Simulation summary

crystal  space group  system  theory  isomer shift against CaSnO3 or SnO2 (Sn) [mm/s]  quadrupole splitting (Sn) [mm/s]  field gradient Vzz (Sn) [×10²¹ V/m²]  field gradient's asymmetry (Sn)
tetragonal Cu₄Au₄Sn  I4/m  119Sn Mössbauer spectrum  DFT-r2SCAN  2.33  0.12  -1.45  0.00